DFT results

Formula & Symmetry & Case & Theory & Result & observed \\
\hline
Ga$_8$Ge & Fmmm, #69 & - & r²SCAN & formation enthalpy 0.14 eV atom⁻¹ & - \\
CuAuBe2 & Fm-3m & (210) surface & r²SCAN & work function Φ 4.67 eV & - \\
HfZrPt2Ge2 & P-4m2 & - & r2SCAN with the gap of HSE06, with independent particles & k$_{film}$(365 nm) 3.24; 365 nm refractive index (RI) of the film 4.20 & - \\
ScIr$_2$Ga & Fm$\bar{3}$m, #225 & - & Meep, on r2SCAN+rVV10 & image contrast of the mask's dense lines 93.4 %; mask's best-focus shift between two pitches 7.5 nm & - \\
Pb$_2$HfO$_4$ & P4$_2$/mbc, #135 & - & r2SCANh & high-frequency dielectric constant 4.52; lowest Γ-point optical vibrational wavenumber 36 cm-1; max. Gamma-point phonon frequency (incl. LO/TO splitting) 661 cm-1 & - \\
LiLa$_2$Ge$_6$ & Amm2, #38 & - & r²SCAN & mean atomic volume 21.6 A^3/atom & - \\
LuBiSe$_2$ & R$\bar{3}$m, #166 & - & r2SCAN+rVV10 & ρ 7.69 g/cm3; decomposition energy ΔE$_d$ (compound minus competing phases) 138 meV/atom; cohesive energy 4.40 eV atom⁻¹; DOS at E$_F$ 0.16 per eV per atom & - \\
Rb$_4$ZnP$_2$ & R$\bar{3}$m, #166 & temperature: 300 & r²SCAN & r2SCAN Boltzmann-transport lattice thermal conductivity κ$_l$ along the best-conducting direction at 300 K 1.02 W m-1 K-1; r2SCAN-BTE orientationally averaged lattice thermal conductivity at 300 K in the isotopically pure limit 0.95 W m-1 K-1; four-phonon (4ph) share of scattering among the phonons responsible for heat transport at 300 K from the Peierls–Boltzmann equation in r2SCAN 12.1 %; phonon mean free path at which the normalized cumulative κ$_L$ reaches 0.5 (BTE with r2SCAN, T = 300 K) 16.9 nm; r2SCAN-BTE κ$_l$ ∥ a at 300 K 1.02 W m-1 K-1; κ$_L$ along b at 300 K (r2SCAN, phonon BTE) 1.02 W m-1 K-1 & - \\
MgCl$_2$ & Fd$\bar{3}$m, #227 & temperature: 300, grain: 20 & Boltzmann equation in PET-MAD, on a structure that the potential relaxed and DFT didn't & average lattice thermal conductivity at 300 K for a grain size of 20 nm (BTE, machine-learning potential) 1.77 W m-1 K-1 & - \\
LiAg$_3$Si$_2$O$_6$ & Pc, #7 & - & r2SCAN+rVV10 & magnetic moment 0.00 Bohr magnetons per atom & - \\
GaGeAs & P4$_1$2$_1$2, #92 & - & r2SCANh & formation enthalpy -0.22 eV atom⁻¹ & - \\
Ba6PtGeBi & P-6 & - & r²SCAN & ρ 6.16 g/cm3; decomposition energy ΔE$_d$ (compound minus competing phases) 109 meV/atom; cohesive energy 3.37 eV atom⁻¹; DOS at E$_F$ 0.89 per eV per atom & - \\
MgSb$_2$Te$_4$ & R$\bar{3}$m, #166 & - & r2SCAN+rVV10 & G 20 GPa; Young's modulus 49 GPa & - \\
MoO$_3$ & P2/c, #13 & wavelength: 193 & HSE06 with independent particles & HSE06 absorption coefficient at 193 nm 109.64 per μm; HSE06 high-frequency dielectric constant in the independent-particle approximation 5.16; Abbe number from the HSE06 band structure 15.6 & MoO3 (Pnma): electronic permittivity = 5.7 \\
Mg$_4$Pd$_5$Sn$_4$ & P$\bar{4}$3m, #215 & - & GGA-PBEsol & magnetic moment 0.00 Bohr magnetons per atom & - \\
Sr2Hf7O16 & R-3 & - & r²SCAN & −ΔE$_{rxn}$ with Si(s) 0.00 eV per Si atom; mass of Si taken up in step 1 relative to initial sample mass 0.0 % & - \\